First-principles data

compound  system  method  remark  ¹⁷O QCC (C_Q) [MHz]  EFG asymmetry parameter η
reduced-density amorphous InGaZnO4 (ρ = 5.24 g cm⁻³)  O atom (of a hydroxyl; neighbours Ga at 1.88 Å (which has 4 O), In at 2.17 Å (5 O); H at 0.977 Å; 0.98 Å from the defect) at interstitial H (charge +1; as a hydroxyl; nearest metals Ga at 2.3 Å, Zn at 2.5 Å, In at 2.6 Å, Ga at 2.8 Å and Zn at 3.4 Å)  DFT (r2SCAN)  such values missed their lab check; a learned potential made the glass; includes a lasting rearrangement of the glass  6.78  0.74